DFT results

triclinic C22H16Cd2N6O8 in P-1 | r2SCAN+rVV10 | 2p orbital population per N atom (occupied states) 3.3 | centroid of the occupied N 2p PDOS (E_VBM = 0) -4.81 eV | 1s orbital population per H atom (occupied states) 0.7 | centroid of the occupied H 1s PDOS (E_VBM = 0) -6.25 eV
KAgMnBr6 in P312 | r2SCAN+U+rVV10 | 3p orbital population per K atom (occupied states) 6.0 | centroid of the occupied K 3p PDOS (E_VBM = 0) -12.29 eV | 4d orbital population per Ag atom (occupied states) 9.5 | centroid of the occupied Ag 4d PDOS (E_VBM = 0) -3.87 eV | 3d orbital population per Mn atom (occupied states) 5.2 | centroid of the occupied Mn 3d PDOS (E_VBM = 0) -3.26 eV
triclinic Zn2FeWO6 in P1 | r2SCAN+U | 2p orbital population per O atom (occupied states) 5.1 | centroid of the occupied O 2p PDOS (E_VBM = 0) -4.35 eV
Ba2MnO3 in C2/c | r2SCAN+U | 5p orbital population per Ba atom (occupied states) 5.8 | centroid of the occupied Ba 5p PDOS (E_VBM = 0) -11.85 eV | 3d orbital population per Mn atom (occupied states) 5.2 | centroid of the occupied Mn 3d PDOS (E_VBM = 0) -2.52 eV | 2p orbital population per O atom (occupied states) 5.3 | centroid of the occupied O 2p PDOS (E_VBM = 0) -2.36 eV
hexagonal DyIrIn in P-62m | r2SCAN meta-GGA | 5p orbital population per In atom (occupied states) 2.1 | EF-referenced center of mass of the occupied In 5p partial DOS -3.03 eV
CsScGe2Br8 in P-3 | r2SCAN+rVV10 | 5p orbital population per Cs atom (occupied states) 6.0 | centroid of the occupied Cs 5p PDOS (E_VBM = 0) -7.02 eV | 3d orbital population per Sc atom (occupied states) 1.6 | 4s orbital population per Ge atom (occupied states) 1.9 | centroid of the occupied Ge 4s PDOS (E_VBM = 0) -5.99 eV | 4p orbital population per Ge atom (occupied states) 1.6
tetragonal ZrIn3 in I4/mmm | r2SCAN meta-GGA | 4d orbital population per Zr atom (occupied states) 3.3 | EF-referenced center of mass of the occupied Zr 4d partial DOS -1.62 eV | 5s orbital population per In atom (occupied states) 1.1 | EF-referenced center of mass of the occupied In 5s partial DOS -5.53 eV | 5p orbital population per In atom (occupied states) 2.0 | EF-referenced center of mass of the occupied In 5p partial DOS -3.23 eV
tetragonal MgRh5Al4 in P4/mmm | r2SCAN meta-GGA | 4d orbital population per Rh atom (occupied states) 8.6 | EF-referenced center of mass of the occupied Rh 4d partial DOS -3.05 eV | 3p orbital population per Al atom (occupied states) 2.1 | EF-referenced center of mass of the occupied Al 3p partial DOS -4.44 eV